When trigonal GaAl<sub>3</sub>Sr<sub>4</sub>Si<sub>4</sub>H<sub>4</sub> in P3m1, #156 is calculated with revPBE (remark: doubtful: it includes the strain energy of another functional's geometry), the mixing energy relative to SrAlSiH and SrGaSiH in the P3m1 structure is 0.647 meV atom⁻¹.